1. 8H-TaCrBa2O6 (11-20) surface: r2SCAN+U IP 5.05 eV